Calculated properties

* 4H-silicon carbide, pair made of an arsenic dopant on a silicon site and a hydrogen interstitial, at the h site of Si, total magnetic moment 0 μ_B for q = +2 and 1 μ_B for q = +1, metastable configuration for q = +1: DD-r²SCAN (remark: one charge is never the lowest (negative U); the pair isn't bound at some charges; such values missed their lab check) relaxation energy in charge state +2, from the equilibrium geometry of charge state +1 2.69 eV
* diamond-cubic Ge (Fd-3m), Si on Ge's site next to a vacancy of Ge, net spin 1 μB at charge -1 and 2 μB at charge -2: HISS (remark: the spin is unsure; the pair isn't bound at some charges; such values missed their lab check) relaxation energy in charge state -1, from the equilibrium geometry of charge state -2 0.02 eV, Huang–Rhys factor in charge state -1, starting from the geometry of charge state -2 2.7, effective phonon energy ħΩ in charge state -1, along the -1/-2 configuration coordinate 8 meV, relaxation energy in charge state -2, from the equilibrium geometry of charge state -1 0.19 eV, Huang–Rhys factor in charge state -2, starting from the geometry of charge state -1 20, effective phonon energy ħΩ in charge state -2, along the -1/-2 configuration coordinate 10 meV